- methylated amorphous SiO2 (a model of SiOCH), with 2.8 Si-CH3 and 1.4 OH per nm², reaction O-H* + Si(nBu)(OH)3 → O-Si(nBu)(OH)2* + H2O (Si(nBu)(OH)3 = butyltrihydroxysilane), 1.45 nm² cell: r²SCAN+rVV10 (remark: one patch of a glass that a learned potential made; the slab may have a lower form) newly formed Si-O bond length in the product 1.64 angstrom